DFT results

compound & space group & system & method & remark & energy of formation [eV] \\
\hline
Zr$_2$Hf$_3$N$_5$ & Immm, orthorhombic & neutral nitrogen vacancy (V$_{\mathrm{N}}$) (site 2 of 3), 30-atom supercell, referenced to the pure elements & rSCAN & doubtful: it includes the strain energy of another functional's geometry & 3.7 \\